DFT results

[GGA-PBEsol] Se at the Σ5 (210)/[001] symmetric tilt GB in body-centred cubic Mo, solute concentration at the boundary of 1 atom/0.89 nm² (remark: only its sign in r2SCAN was checked against measurements): Rice-Wang ΔW_sep per solute, most favorable free-surface site on either side of the fracture (< 0 embrittling) = -2.75 eV